First-principles data

1. hexagonal Sc5 Te3 (No. 193), zirconium at the scandium position (Zr_Sc) (5-fold site), site fraction 1/20: PBEsol density of states N(E) averaged over approximately EF ± 0.4 eV 0.876 states/eV per atom
2. GdTl9Te6 (I4/m), Hg substituting for Tl (9-fold site), 1 in 18: HSE06 (remark: doubtful) net spin magnetisation per cell 14.25 Bohr magnetons, largest local spin magnetic moment μ_spin 7.085 Bohr magnetons
3. hexagonal P1 Rh1 Ti1 (No. 189): r2SCAN density of states N(E) averaged over approximately EF ± 0.2 eV 0.480 states/eV per atom
4. rhombohedral C1 In1 Zr6 (No. 148): PBEsol minimum optical phonon frequency ω_min at the Γ point (imaginary modes negative) 75.81 1/cm
5. ScAgSe2 (R3m), S substituting for Se (6-fold site), 1 in 14: BEEF-vdW calculated largest eigenvalue gap in the neighborhood of the Fermi level 0.954 eV, calculated gap between the highest occupied and lowest unoccupied levels 0.954 eV
6. SnGe4C (I-4m2): PBEsol density of states N(E) averaged over approximately EF ± 0.4 eV 0.243 states/eV per atom
7. trigonal Ni7 Ti5(10-10) surface (No. 164), 8.2 Å thick layer: HSE06 density of states N(E) averaged over approximately EF ± 0.2 eV 0.652 states/eV per atom
8. CdHg6ZnSe8 (P-42m), neutral Hg vacancy (site 3 of 3), 32-atom cell, from the pure elements: optB88-vdW (remark: doubtful: it includes the strain energy of another functional's geometry) formation energy E_f 1.33 eV
9. rhombohedral Al4 Pt2 Ti1 (No. 166): PBEsol net magnetic moment μ 0.09 Bohr magnetons per atom
10. trigonal Ge2 La1 Ni2 Ti1(11-20) surface (No. 164), 8.2 Å thick layer: TASK work function 3.38 eV
11. monoclinic Hf1 N6 Ta3 (No. 11), neutral tantalum vacancy (V_Ta) (site 3 of 3), calculated in a cell of 40 atoms: r2SCAN density of states N(E) averaged over approximately EF ± 0.4 eV 0.121 states/eV per atom
12. LuCoO3 perovskite(100) surface (No. 62), 10.8 Å thick layer: CHGNet 0.3.0 (machine-learned potential) surface energy 0.79 J m-2
13. PuRh3 (Pm-3m), neutral Pu-on-Rh antisite, 32-atom cell: LDA+SOC density of states N(E) averaged over approximately EF ± 0.4 eV 2.001 states/eV per atom, net spin magnetisation per cell 26.69 Bohr magnetons, largest local spin magnetic moment μ_spin 3.480 Bohr magnetons, maximum magnitude of the site-projected orbital moment 2.713 Bohr magnetons
14. tetragonal Mo1 N1 Nb1 (No. 129): HSE06 density of states N(E) averaged over approximately EF ± 0.2 eV 0.247 states/eV per atom
15. rhombohedral Bi1 Cs1 F6 Rb2 (No. 146), neutral hydrogen at an interstitial site (H_i), calculated in a cell of 40 atoms: MS0 (remark: doubtful) net spin magnetisation per cell 0.000 Bohr magnetons, largest local spin magnetic moment μ_spin 0.000 Bohr magnetons
16. MgZnGe3O8 (Cm), neutral Ge vacancy (site 1 of 2), 26-atom cell, from the pure elements: HSE06 (remark: doubtful: it includes the strain energy of another functional's geometry) formation energy E_f 11.01 eV
17. tetragonal Au1 Nb1 Rh1(110) surface (No. 107), 11.9 Å thick layer: r2SCAN+D3(BJ) work function 4.87 eV
18. tetragonal Ag1 Co2 Cu1(100) surface (No. 139), 5.3 Å thick layer: vdW-DF net magnetic moment μ 0.91 Bohr magnetons per atom
19. monoclinic B2 Ba3 Pt7 (No. 12): r2SCAN density of states N(E) averaged over approximately EF ± 0.4 eV 0.264 states/eV per atom
20. monoclinic As1 H1 Sr1(110) surface (No. 11), 15.8 Å thick layer: PBEsol VBM depth below vacuum 3.58 eV
21. tetragonal Al2 Ca1 Cu2(100) surface (No. 139), 6.2 Å thick layer: HSE06 calculated electronic band gap 0.00 eV
22. rhombohedral B3 V1 (No. 166): PET-MAD-S 1.6 (machine-learned potential) bulk modulus 246 GPa
23. BaB2PbO6 (R-3), P substituting for O, 1 in 24: HSE06 calculated largest eigenvalue gap in the neighborhood of the Fermi level 2.544 eV, calculated gap between the highest occupied and lowest unoccupied levels 2.544 eV, net spin magnetisation per cell 1 Bohr magnetons, largest local spin magnetic moment μ_spin 0.334 Bohr magnetons
24. Y2Cu2O5 (C2/m), (100) surface, 17.2 Å film: r2SCAN surface energy 0.79 J m-2
25. 1T-NbTe2 (P-3m1), sheet, 2 layers: r2SCAN+D3(BJ) work function 4.73 eV
26. 2H-WS2 (No. 194), zinc at the tungsten position (Zn_W), site fraction 1/8: TASK (remark: doubtful: the moment doesn't fit the electron count, so bands are partly filled on this k-mesh) net spin magnetisation per cell 0.563 Bohr magnetons, largest local spin magnetic moment μ_spin 0.161 Bohr magnetons
27. In2Ga3AsSb4 (Cm), neutral Ga vacancy (site 3 of 3), 30-atom cell: HSE06 calculated gap between the highest occupied and lowest unoccupied levels 0.000 eV, net spin magnetisation per cell 1 Bohr magnetons, largest local spin magnetic moment μ_spin 0.141 Bohr magnetons
28. KLi2Sb, (010) film, about 14 Å thick (on the ordered crystal's own axes), with Ag for the outermost Li: HISS+SOC calculated direct gap Eg,dir 1.705 eV
29. tetragonal As1 Pt1 Sr1 (No. 109): PBEsol density of states N(E) averaged over approximately EF ± 0.2 eV 0.382 states/eV per atom
30. monoclinic Li3 Na2 O4 Ru1 (No. 5): r2SCAN cell volume per atom 11.6 Å3/atom
31. tetragonal Pt1 Ta1(110) surface (No. 129), 14.2 Å thick layer: WC (remark: doubtful) density of states N(E) averaged over approximately EF ± 0.2 eV 0.648 states/eV per atom
32. Cd2CuP2O8 (P-1), (001) surface, 6.5 Å film: TM net magnetic moment μ 0.08 Bohr magnetons per atom